First-principles data

ordered CrMo₀.₂₅W₀.₇₅N₂ in P-3m1; GGA-PBEsol (remark: doubtful); theoretical bandgap 0.0 eV
Cu₂O in Pn-3m, (111) slab, 9.7 Å film; DFT-LDA (remark: doubtful: it includes the strain energy of another functional's geometry); γ_surf 1.1 J/m²
ordered MgS₀.₅Se₀.₅ in P-4m2, neutral Mg vacancy (V_{Mg}), 32-atom cell; GGA-PBE; theoretical largest spacing between adjacent energy levels near the Fermi level 2.437 eV; theoretical gap between the highest occupied and lowest unoccupied levels 0.000 eV
ordered Ge₀.₄Si₀.₆ in Cm, substitutional Sb impurity at the Si site (Sb_{Si}) (site 4 of 6), 1 in 18; DFT-LDA (remark: doubtful: it includes the strain energy of another functional's geometry); energy of substitution 0.9 eV
PtCu₂ in P2₁/m; GGA-PBEsol; mean density of states in a window of roughly ±0.2 eV centred on EF 0.449 states/eV per atom
Ni3Sn2Sb2 in C2/m, Si substituting for Sb, under -1% of biaxial strain in the (001) plane (on the ordered crystal's own axes), 10% Si; RPBE; mean density of states in a window of roughly ±0.4 eV centred on EF 0.440 states/eV per atom
ordered MgS₀.₂₅Se₀.₇₅ in R3m, substitutional Sb impurity at the Se site (Sb_{Se}) (site 1 of 3), 1 in 12; DFT-LDA (remark: doubtful: the moment doesn't fit the electron count, so bands are partly filled on this k-mesh); total magnetic moment per cell 0.775 Bohr magnetons; largest single-site spin moment (m_max) 0.211 Bohr magnetons
La₂AuCuAl₆ in P4mm; GGA-PBEsol; mean density of states in a window of roughly ±0.4 eV centred on EF 0.288 states/eV per atom
LaLuAl₂O₆ in I-42m; GGA-PBE; incompressibility 192 GPa
ZrCl₄ in P2/c; PBE0@PBE; theoretical bandgap 5.9 eV
In2AlSb2As in P3m1, neutral In-on-Sb antisite (next to 3 Al and 1 In), 24-atom cell, from the pure elements; GGA-PBEsol; defect formation energy 1.7 eV
RuIr₅ in C2/m, (010) slab, 16.2 Å film; DFT-LDA; theoretical bandgap 0.0 eV
Pb₃Bi₅SbTe₁₂, 2D sheet; GGA-PBE; average electron effective mass 0.10 m₀
diamond cubic Si in Fd-3m, (110) surface, 3.8 Å film, hydrogen-capped; HSE06@PBE; theoretical Eg (direct) 2.869 eV [measured: bulk Si (Fd-3m): smallest direct gap = 3.48 eV]
α-cristobalite GeO₂, (001) slab, 12.6 Å film; DFT-LDA (remark: doubtful: it includes the strain energy of another functional's geometry); γ_surf 1.7 J/m²
ordered Mg₀.₅Zn₀.₅Se in R-3m; r²SCAN; formation energy from the elements -1.0 eV per atom
Na2PtH4 in I4/mmm; GGA-PBEsol (remark: doubtful); directional harmonic mean hole mass ⟨1/mh*⟩⁻¹ 2.011 m₀
ordered W₀.₅Mo₀.₅N in P3m1; r²SCAN (remark: doubtful: it includes the strain energy of another functional's geometry); formation energy from the elements -0.2 eV per atom
LaAgHf₂O₆ in Pmn2₁, neutral O self-interstitial (Oᵢ), 40-atom cell, from the pure elements; r²SCAN (remark: doubtful: it includes the strain energy of another functional's geometry); defect formation energy 0.8 eV
LaMnAs in P4/nmm, (100) surface, 6.0 Å film; GGA-PBE (remark: doubtful: it includes the strain energy of another functional's geometry); γ_surf 0.9 J/m²
SnPtSSe₃ in P3m1, substitutional P impurity at the Se site (P_{Se}) (site 1 of 3), 1 in 12; r2SCAN+D3(BJ)-ATM; mean density of states in a window of roughly ±0.4 eV centred on EF 0.187 states/eV per atom
ordered Si₀.₅Ge₀.₁Sn₀.₄ in Cm; MACE-MPA-0 (machine-learned potential); incompressibility 62 GPa
CoAg in P-6m2, (11-20) slab, 5.4 Å film; GGA-PBE; spin polarisation near the Fermi level -71.38 %; largest single-site spin moment (m_max) 1.860 Bohr magnetons
Ga₂PN in P-4m2; PET-OMAD-S (machine-learned potential); alloy formation enthalpy from the F-43m parent compounds GaP and GaN 212.6 meV per atom